Relaxed structures from a DFT study of the reaction N-H* + SiH3(NiPr2) → N-SiH3* + HNiPr2 (first ligand exchange) on aminated monoclinic HfO2(001), with 3.8 bridging NH2 and 3.8 bridging OH per nm²

They can include metastable forms, forms that only their symmetry keeps from distorting, and reference structures, such as a clean host or a free molecule. Many lattices were held, and may come from another functional. Learned potentials proposed many of the starting structures, and made any amorphous part.

A slab (26 H, 32 Hf, 8 N, 64 O and 1 Si atoms), relaxed in r2SCAN+rVV10 with the first 40 atoms held:
131
Lattice="10.179 0 0 0 10.3684 0 0 0 30" pbc="T T F"
H 9.373 1.047 6
H 4.284 1.05 6.001
H 4.287 6.232 6
H 9.374 6.232 6.001
H 3.098 2.048 6.49
H 8.188 2.046 6.488
H 3.101 7.231 6.486
H 8.187 7.23 6.488
N 3.767 1.36 6.815
N 8.857 1.359 6.814
N 3.769 6.543 6.813
N 8.856 6.543 6.814
O 4.429 3.962 7.258
O 9.518 3.962 7.258
O 4.428 9.146 7.258
O 9.518 9.146 7.258
H 0.518 0.019 7.366
H 5.608 0.019 7.365
H 0.519 5.203 7.365
H 5.607 5.203 7.37
O 1.145 0.739 7.639
O 6.234 0.739 7.64
O 1.146 5.925 7.638
O 6.234 5.923 7.642
Hf 2.993 4.974 8.156
Hf 8.082 4.974 8.157
Hf 2.992 10.159 8.157
Hf 8.082 10.158 8.157
Hf 5.071 2.413 8.383
Hf 10.161 2.412 8.382
Hf 5.071 7.597 8.383
Hf 10.16 7.596 8.383
O 1.775 3.385 8.637
O 6.864 3.384 8.637
O 1.775 8.568 8.637
O 6.864 8.569 8.637
O 3.574 1.24 9.471
O 8.664 1.239 9.47
O 3.574 6.424 9.47
O 8.663 6.423 9.471
O 4.038 3.898 9.769
O 9.128 3.898 9.769
O 4.038 9.082 9.769
O 9.127 9.082 9.769
O 0.78 1.693 10.323
O 5.868 1.694 10.324
O 0.78 6.877 10.323
O 5.868 6.878 10.325
Hf 2.464 7.961 10.65
Hf 2.464 2.777 10.651
Hf 7.554 2.777 10.65
Hf 7.554 7.961 10.651
Hf 4.694 0.224 11.106
Hf 9.784 0.223 11.106
Hf 4.695 5.407 11.106
Hf 9.784 5.408 11.107
O 1.32 4.304 11.361
O 6.41 4.303 11.361
O 1.32 9.488 11.361
O 6.411 9.491 11.358
O 3.126 1.334 12.043
O 8.215 1.335 12.044
O 3.126 6.519 12.043
O 8.215 6.519 12.044
O 3.621 3.839 12.319
O 8.711 3.841 12.32
O 3.621 9.024 12.318
O 8.712 9.024 12.32
O 0.336 0.868 13.007
O 5.423 0.865 13.01
O 5.422 6.046 13.009
O 0.335 6.053 13.01
Hf 2.055 4.951 13.258
Hf 7.145 4.95 13.259
Hf 2.055 10.135 13.257
Hf 7.143 10.134 13.256
Hf 4.282 2.403 13.714
Hf 9.372 2.404 13.712
Hf 4.281 7.585 13.709
Hf 9.371 7.587 13.715
O 0.891 3.466 14.021
O 5.983 3.462 14.024
O 5.988 8.636 14.01
O 0.89 8.65 14.025
O 2.705 1.279 14.602
O 7.795 1.278 14.602
O 2.705 6.463 14.602
O 7.796 6.461 14.603
O 3.184 3.941 14.886
O 8.273 3.94 14.888
O 3.186 9.125 14.884
O 8.27 9.125 14.886
O 4.954 1.827 15.745
O 10.044 1.824 15.737
O 4.959 7.006 15.736
O 10.042 7.013 15.75
Hf 1.674 2.766 15.972
Hf 6.764 2.762 15.974
Hf 1.678 7.949 15.973
Hf 6.759 7.95 15.968
Hf 3.743 0.22 16.211
Hf 8.839 0.22 16.205
Hf 3.747 5.401 16.214
Hf 8.834 5.4 16.217
O 5.613 9.64 16.63
O 0.519 4.459 16.67
O 5.612 4.459 16.668
O 0.525 9.646 16.672
H 1.147 0 16.97
H 1.142 5.179 16.969
H 6.232 5.179 16.97
H 6.228 10.352 16.958
O 2.304 1.231 17.125
O 7.401 1.22 17.128
O 2.308 6.413 17.125
O 7.397 6.419 17.126
N 2.976 3.827 17.54
N 8.061 3.824 17.543
N 2.982 9.013 17.539
H 8.826 8.284 17.607
N 8.1 8.999 17.555
H 3.639 3.13 17.861
H 8.724 3.13 17.872
H 3.651 8.322 17.861
H 2.457 4.13 18.357
H 7.539 4.132 18.357
H 2.464 9.317 18.357
Si 7.699 9.423 19.193
H 6.296 9.883 19.316
H 8.588 0.133 19.711
H 7.89 8.239 20.073

A slab (26 H, 32 Hf, 8 N, 64 O and 1 Si atoms), relaxed in r2SCAN+rVV10 with the first 40 atoms held:
131
Lattice="10.179 0 0 0 10.3684 0 0 0 30" pbc="T T F"
H 9.373 1.047 6
H 4.284 1.05 6.001
H 4.287 6.232 6
H 9.374 6.232 6.001
H 3.098 2.048 6.49
H 8.188 2.046 6.488
H 3.101 7.231 6.486
H 8.187 7.23 6.488
N 3.767 1.36 6.815
N 8.857 1.359 6.814
N 3.769 6.543 6.813
N 8.856 6.543 6.814
O 4.429 3.962 7.258
O 9.518 3.962 7.258
O 4.428 9.146 7.258
O 9.518 9.146 7.258
H 0.518 0.019 7.366
H 5.608 0.019 7.365
H 0.519 5.203 7.365
H 5.607 5.203 7.37
O 1.145 0.739 7.639
O 6.234 0.739 7.64
O 1.146 5.925 7.638
O 6.234 5.923 7.642
Hf 2.993 4.974 8.156
Hf 8.082 4.974 8.157
Hf 2.992 10.159 8.157
Hf 8.082 10.158 8.157
Hf 5.071 2.413 8.383
Hf 10.161 2.412 8.382
Hf 5.071 7.597 8.383
Hf 10.16 7.596 8.383
O 1.775 3.385 8.637
O 6.864 3.384 8.637
O 1.775 8.568 8.637
O 6.864 8.569 8.637
O 3.574 1.24 9.471
O 8.664 1.239 9.47
O 3.574 6.424 9.47
O 8.663 6.423 9.471
O 4.037 3.898 9.769
O 9.128 3.898 9.769
O 4.038 9.083 9.769
O 9.128 9.082 9.769
O 0.78 1.692 10.322
O 5.868 1.694 10.325
O 0.78 6.876 10.323
O 5.867 6.879 10.325
Hf 2.464 7.961 10.65
Hf 2.464 2.777 10.651
Hf 7.554 2.777 10.65
Hf 7.553 7.961 10.651
Hf 4.695 0.223 11.106
Hf 9.784 0.223 11.106
Hf 4.694 5.407 11.106
Hf 9.784 5.407 11.107
O 1.318 4.302 11.363
O 6.41 4.305 11.359
O 1.319 9.486 11.362
O 6.411 9.49 11.359
O 3.126 1.334 12.043
O 8.214 1.333 12.044
O 3.125 6.519 12.043
O 8.215 6.519 12.042
O 3.62 3.84 12.319
O 8.711 3.838 12.319
O 3.621 9.024 12.318
O 8.712 9.024 12.321
O 0.337 0.869 13.006
O 5.423 0.864 13.011
O 5.423 6.049 13.007
O 0.334 6.053 13.01
Hf 2.053 4.949 13.26
Hf 7.145 4.952 13.255
Hf 2.056 10.136 13.258
Hf 7.145 10.135 13.258
Hf 4.282 2.404 13.713
Hf 9.37 2.399 13.714
Hf 4.278 7.584 13.709
Hf 9.374 7.59 13.715
O 0.889 3.463 14.024
O 5.982 3.465 14.019
O 5.985 8.638 14.012
O 0.891 8.654 14.029
O 2.705 1.279 14.602
O 7.795 1.276 14.604
O 2.702 6.463 14.602
O 7.796 6.464 14.599
O 3.182 3.941 14.886
O 8.273 3.941 14.884
O 3.186 9.127 14.884
O 8.27 9.128 14.889
O 4.953 1.831 15.741
O 10.042 1.813 15.742
O 4.952 7.009 15.735
O 10.043 7.013 15.748
Hf 1.673 2.76 15.972
Hf 6.761 2.773 15.97
Hf 6.759 7.944 15.956
Hf 1.679 7.95 15.975
Hf 3.749 0.22 16.212
Hf 8.826 0.218 16.225
Hf 3.743 5.401 16.215
Hf 8.84 5.398 16.211
O 5.63 9.657 16.646
O 0.522 4.456 16.668
O 5.61 4.465 16.667
O 0.515 9.637 16.688
H 6.247 0.021 16.935
H 1.144 5.177 16.968
H 6.232 5.186 16.966
H 1.14 10.357 16.983
O 2.306 1.224 17.124
O 7.395 1.238 17.123
O 2.303 6.412 17.125
O 7.397 6.411 17.116
N 2.975 3.823 17.539
N 8.063 3.832 17.542
N 2.993 9.01 17.536
H 8.846 8.303 17.606
N 8.085 8.98 17.561
H 3.64 3.129 17.862
H 8.72 3.135 17.874
H 3.667 8.321 17.856
H 2.455 4.128 18.356
H 7.541 4.15 18.352
H 2.482 9.314 18.359
H 6.086 8.116 19.124
Si 7.308 8.969 19.119
H 6.898 10.331 19.53
H 8.239 8.41 20.134

A slab (26 H, 32 Hf, 8 N, 64 O and 1 Si atoms), relaxed in r2SCAN+rVV10 with the first 40 atoms held:
131
Lattice="10.179 0 0 0 10.3684 0 0 0 30" pbc="T T F"
H 4.284 1.05 6.001
H 9.374 1.047 6
H 4.287 6.232 6
H 9.374 6.232 6.001
H 3.098 2.048 6.49
H 8.188 2.046 6.488
H 3.101 7.232 6.486
H 8.187 7.23 6.488
N 3.767 1.36 6.815
N 8.857 1.359 6.814
N 3.769 6.544 6.813
N 8.856 6.543 6.814
O 4.429 3.962 7.258
O 9.518 3.962 7.258
O 4.428 9.146 7.258
O 9.518 9.146 7.258
H 0.518 0.019 7.366
H 5.608 0.019 7.366
H 0.519 5.203 7.366
H 5.607 5.203 7.37
O 1.145 0.739 7.639
O 6.234 0.739 7.64
O 1.146 5.924 7.638
O 6.234 5.924 7.642
Hf 2.993 4.974 8.156
Hf 8.082 4.974 8.157
Hf 2.992 10.158 8.157
Hf 8.082 10.158 8.157
Hf 5.071 2.412 8.382
Hf 10.161 2.412 8.382
Hf 5.071 7.597 8.382
Hf 10.16 7.596 8.382
O 1.775 3.385 8.637
O 6.864 3.384 8.637
O 1.775 8.568 8.637
O 6.864 8.569 8.637
O 3.574 1.24 9.471
O 8.664 1.239 9.47
O 3.574 6.424 9.47
O 8.663 6.423 9.471
O 4.038 3.898 9.768
O 9.127 3.898 9.769
O 4.038 9.082 9.768
O 9.127 9.081 9.769
O 0.779 1.693 10.323
O 5.868 1.694 10.324
O 0.779 6.876 10.323
O 5.868 6.879 10.325
Hf 7.554 2.777 10.65
Hf 2.464 7.961 10.649
Hf 2.464 2.777 10.65
Hf 7.553 7.961 10.651
Hf 4.694 0.223 11.106
Hf 9.784 0.223 11.106
Hf 4.695 5.406 11.106
Hf 9.784 5.408 11.107
O 1.32 4.304 11.361
O 6.41 4.304 11.36
O 1.319 9.487 11.361
O 6.411 9.491 11.358
O 3.125 1.334 12.043
O 8.215 1.335 12.044
O 3.126 6.519 12.043
O 8.214 6.519 12.044
O 3.621 3.839 12.319
O 8.711 3.841 12.319
O 3.621 9.024 12.317
O 8.712 9.024 12.32
O 0.336 0.868 13.007
O 5.422 0.864 13.01
O 5.422 6.045 13.009
O 0.335 6.053 13.009
Hf 2.055 4.951 13.257
Hf 7.145 4.95 13.259
Hf 2.055 10.135 13.257
Hf 7.143 10.133 13.256
Hf 4.283 2.404 13.713
Hf 9.372 2.403 13.711
Hf 4.281 7.585 13.709
Hf 9.371 7.587 13.715
O 0.891 3.465 14.02
O 5.984 3.461 14.023
O 5.988 8.635 14.008
O 0.89 8.65 14.025
O 2.705 1.279 14.602
O 7.795 1.277 14.602
O 2.705 6.463 14.602
O 7.796 6.46 14.603
O 3.184 3.941 14.885
O 8.273 3.94 14.888
O 3.186 9.125 14.883
O 8.27 9.125 14.886
O 4.954 1.828 15.745
O 10.044 1.823 15.736
O 4.958 7.007 15.736
O 10.042 7.013 15.75
Hf 1.674 2.765 15.971
Hf 6.765 2.762 15.973
Hf 1.678 7.949 15.973
Hf 6.759 7.949 15.967
Hf 3.744 0.22 16.21
Hf 8.839 0.219 16.206
Hf 3.747 5.4 16.213
Hf 8.834 5.399 16.216
O 5.615 9.641 16.627
O 0.52 4.46 16.668
O 5.613 4.46 16.666
O 0.526 9.647 16.671
H 1.148 0 16.969
H 1.143 5.18 16.966
H 6.233 5.18 16.967
H 6.229 10.352 16.958
O 2.304 1.23 17.124
O 7.403 1.221 17.129
O 2.309 6.414 17.125
O 7.396 6.418 17.125
N 2.976 3.827 17.539
N 8.062 3.824 17.542
N 2.982 9.013 17.538
H 8.826 8.282 17.609
N 8.099 8.997 17.556
H 3.639 3.13 17.86
H 8.725 3.13 17.871
H 3.652 8.322 17.861
H 2.456 4.131 18.356
H 7.54 4.132 18.357
H 2.465 9.318 18.357
Si 7.687 9.411 19.194
H 6.291 9.893 19.305
H 8.588 0.1 19.732
H 7.845 8.215 20.064

A slab (26 H, 32 Hf, 8 N, 64 O and 1 Si atoms), relaxed in r2SCAN+rVV10 with the first 40 atoms held:
131
Lattice="10.179 0 0 0 10.3684 0 0 0 30" pbc="T T F"
H 4.284 1.05 6.001
H 9.374 1.047 6
H 4.287 6.232 6
H 9.374 6.232 6.001
H 3.098 2.048 6.49
H 8.188 2.046 6.488
H 3.101 7.232 6.486
H 8.187 7.23 6.488
N 3.767 1.36 6.815
N 8.857 1.359 6.814
N 3.769 6.544 6.813
N 8.856 6.543 6.815
O 4.429 3.962 7.258
O 9.518 3.962 7.258
O 4.428 9.146 7.258
O 9.518 9.146 7.258
H 0.518 0.019 7.366
H 5.608 0.019 7.366
H 0.519 5.203 7.366
H 5.607 5.203 7.37
O 1.145 0.739 7.639
O 6.235 0.739 7.64
O 1.146 5.925 7.638
O 6.234 5.924 7.642
Hf 2.993 4.974 8.156
Hf 8.082 4.974 8.157
Hf 2.992 10.159 8.157
Hf 8.083 10.158 8.157
Hf 5.071 2.413 8.383
Hf 10.161 2.412 8.382
Hf 5.071 7.597 8.383
Hf 10.16 7.597 8.383
O 1.775 3.385 8.637
O 6.864 3.384 8.637
O 1.775 8.568 8.637
O 6.864 8.569 8.637
O 3.574 1.24 9.471
O 8.664 1.239 9.471
O 3.574 6.424 9.47
O 8.663 6.423 9.471
O 4.038 3.898 9.77
O 9.126 3.896 9.771
O 4.038 9.083 9.769
O 9.127 9.081 9.77
O 0.781 1.691 10.32
O 5.869 1.694 10.324
O 0.781 6.874 10.318
O 5.869 6.878 10.325
Hf 2.465 2.776 10.65
Hf 2.464 7.962 10.649
Hf 7.552 2.779 10.653
Hf 7.553 7.963 10.652
Hf 4.695 0.224 11.106
Hf 9.782 0.226 11.107
Hf 4.696 5.407 11.107
Hf 9.784 5.408 11.103
O 1.318 4.298 11.362
O 6.41 4.303 11.366
O 1.318 9.488 11.359
O 6.409 9.489 11.362
O 3.128 1.336 12.044
O 8.213 1.338 12.047
O 3.128 6.519 12.041
O 8.215 6.519 12.045
O 3.623 3.84 12.322
O 8.711 3.843 12.328
O 3.62 9.026 12.317
O 8.708 9.031 12.324
O 0.338 0.879 13.003
O 5.425 0.869 13.01
O 5.425 6.05 13.01
O 0.343 6.059 12.99
Hf 2.053 4.947 13.256
Hf 7.147 4.955 13.267
Hf 2.054 10.138 13.254
Hf 7.144 10.137 13.261
Hf 4.285 2.404 13.717
Hf 9.368 2.403 13.718
Hf 4.279 7.586 13.707
Hf 9.375 7.58 13.708
O 0.884 3.47 14.031
O 5.987 3.464 14.029
O 5.982 8.646 14.018
O 0.885 8.664 14.019
O 2.704 1.28 14.603
O 7.796 1.277 14.611
O 2.706 6.461 14.595
O 7.79 6.468 14.609
O 3.18 3.937 14.886
O 8.279 3.952 14.907
O 3.18 9.124 14.883
O 8.268 9.125 14.903
O 4.955 1.824 15.746
O 10.042 1.805 15.742
O 4.95 7.01 15.734
O 10.062 6.982 15.675
Hf 1.668 2.762 15.974
Hf 6.766 2.771 15.978
Hf 1.677 7.938 15.962
Hf 6.751 7.95 15.966
Hf 3.734 0.219 16.212
Hf 8.838 0.206 16.224
Hf 3.745 5.396 16.21
Hf 8.839 5.417 16.239
O 0.514 4.447 16.682
O 5.605 4.457 16.673
O 0.508 9.619 16.685
O 5.606 9.653 16.653
H 6.218 0.03 16.912
H 1.137 5.165 16.983
H 6.225 5.182 16.968
H 1.131 10.336 16.991
O 2.291 1.221 17.127
O 7.396 1.226 17.131
O 2.308 6.407 17.118
O 7.356 6.415 17.12
N 2.974 3.821 17.538
N 2.974 9.005 17.535
N 8.058 3.834 17.557
N 8.047 9.002 17.619
H 3.64 8.307 17.848
H 3.642 3.127 17.856
H 8.726 3.144 17.884
H 9.753 6.95 18.178
H 7.389 9.536 18.188
H 2.457 4.123 18.357
H 7.531 4.135 18.371
H 2.449 9.291 18.355
Si 8.913 8.031 18.77
H 9.875 8.877 19.535
H 8.002 7.404 19.758

A slab (26 H, 32 Hf, 8 N, 64 O and 1 Si atoms), relaxed in r2SCAN+rVV10 with the first 40 atoms held:
131
Lattice="10.179 0 0 0 10.3684 0 0 0 30" pbc="T T F"
H 9.373 1.047 6
H 4.284 1.05 6.001
H 4.287 6.232 6
H 9.374 6.232 6.001
H 3.098 2.048 6.49
H 8.188 2.046 6.488
H 3.101 7.231 6.486
H 8.187 7.23 6.488
N 3.767 1.36 6.815
N 8.857 1.359 6.814
N 3.769 6.543 6.813
N 8.856 6.543 6.814
O 4.429 3.962 7.258
O 9.518 3.962 7.258
O 4.428 9.146 7.258
O 9.518 9.146 7.258
H 0.518 0.019 7.366
H 5.608 0.019 7.365
H 0.519 5.203 7.365
H 5.607 5.203 7.37
O 1.145 0.739 7.639
O 6.234 0.739 7.64
O 1.146 5.925 7.638
O 6.234 5.923 7.642
Hf 2.993 4.974 8.156
Hf 8.082 4.974 8.157
Hf 2.992 10.159 8.157
Hf 8.082 10.158 8.157
Hf 5.071 2.413 8.383
Hf 10.161 2.412 8.382
Hf 5.071 7.597 8.383
Hf 10.16 7.596 8.383
O 1.775 3.385 8.637
O 6.864 3.384 8.637
O 1.775 8.568 8.637
O 6.864 8.569 8.637
O 3.574 1.24 9.471
O 8.664 1.239 9.47
O 3.574 6.424 9.47
O 8.663 6.423 9.471
O 4.039 3.896 9.765
O 9.127 3.899 9.771
O 4.041 9.084 9.762
O 9.128 9.081 9.766
O 0.777 1.696 10.325
O 5.867 1.699 10.328
O 0.776 6.878 10.329
O 5.868 6.882 10.326
Hf 2.463 2.777 10.648
Hf 2.466 7.961 10.643
Hf 7.556 2.778 10.653
Hf 7.554 7.965 10.653
Hf 4.696 0.223 11.103
Hf 9.782 0.22 11.105
Hf 4.702 5.401 11.1
Hf 9.781 5.408 11.112
O 1.32 9.491 11.35
O 1.317 4.306 11.358
O 6.42 4.307 11.36
O 6.416 9.499 11.353
O 3.128 1.335 12.038
O 3.127 6.514 12.038
O 8.214 1.332 12.051
O 8.208 6.522 12.064
O 3.622 3.843 12.311
O 8.712 3.835 12.325
O 3.619 9.02 12.295
O 8.714 9.021 12.313
O 0.336 0.858 13.006
O 5.419 0.863 13.019
O 0.32 6.042 13.021
O 5.429 6.036 12.995
Hf 2.058 10.13 13.242
Hf 2.045 4.947 13.254
Hf 7.158 4.962 13.265
Hf 7.145 10.137 13.26
Hf 4.295 2.42 13.705
Hf 9.373 2.387 13.715
Hf 4.275 7.568 13.679
Hf 9.364 7.595 13.732
O 0.893 3.449 14.015
O 6.006 3.468 14.018
O 0.899 8.637 14.007
O 5.984 8.619 13.974
O 2.713 1.282 14.585
O 7.794 1.281 14.622
O 2.696 6.461 14.592
O 7.796 6.447 14.673
O 3.181 3.946 14.868
O 8.305 3.938 14.893
O 3.203 9.126 14.85
O 8.27 9.147 14.86
O 4.93 1.907 15.744
O 4.959 6.962 15.672
O 10.069 7.006 15.746
O 10.048 1.804 15.75
Hf 6.696 7.991 15.942
Hf 1.693 2.738 15.959
Hf 6.774 2.765 15.972
Hf 1.715 7.948 15.955
Hf 3.771 0.237 16.165
Hf 8.823 0.203 16.244
Hf 3.751 5.385 16.204
Hf 8.923 5.356 16.211
O 5.703 9.806 16.403
O 0.576 4.466 16.634
O 0.569 9.649 16.638
O 5.627 4.454 16.684
H 6.291 0.08 16.899
H 1.196 5.194 16.945
H 1.187 0.001 16.953
O 2.328 1.217 17.116
O 7.413 1.248 17.15
H 6.223 5.142 17.055
O 2.32 6.403 17.113
O 7.462 6.352 17.252
H 9.169 8.469 17.311
N 2.988 3.808 17.529
N 8.122 3.815 17.538
N 8.238 8.861 17.498
N 3.082 9.002 17.485
H 8.761 3.081 17.824
H 6.089 7.945 17.828
H 3.793 8.326 17.757
H 3.652 3.112 17.852
H 2.467 4.109 18.346
H 2.601 9.272 18.337
H 7.633 4.101 18.38
Si 7.659 7.547 18.483
H 8.983 6.956 18.98
H 6.922 7.605 19.774

A free molecule (6 C, 15 H and 1 N atoms), relaxed in r2SCAN+rVV10:
22
pbc="F F F"
H 0.573 0.295 -1.375
C -1.814 -0.423 -1.782
C -1.179 -0.116 -0.434
C -1.628 1.252 0.08
N 0.271 -0.264 -0.58
C 1.105 0.074 0.574
C 0.816 -0.866 1.736
C 2.561 -0.029 0.144
H -1.513 0.324 -2.525
H -1.501 -1.406 -2.14
H -2.904 -0.401 -1.716
H -1.511 -0.88 0.28
H -1.27 2.047 -0.584
H -1.249 1.457 1.084
H -2.719 1.311 0.121
H 0.929 1.109 0.92
H 0.961 -1.904 1.422
H -0.207 -0.761 2.105
H 1.492 -0.654 2.569
H 2.773 0.648 -0.689
H 3.228 0.236 0.967
H 2.787 -1.049 -0.179
